First-principles data

formula	space group	functional	rise of the phonon-limited resistivity with temperature at 300 K [% per K]
CaLa3H8	No. 221	PBEsol	0.40